Sc3Sb2Se (Immm), uniaxial ε_[100] = -3.6%, ε⊥ = 0 by HSE -> density of states N(E) averaged over approximately EF ± 0.2 eV 0.285 states/eV per atom, E(ε) − E(0) 13.44 meV atom⁻¹, uniaxial stress σ (positive in tension) -5.278 GPa
AuPbSb (F-43m) by HSE -> average volume per atom 27.4 Å3/atom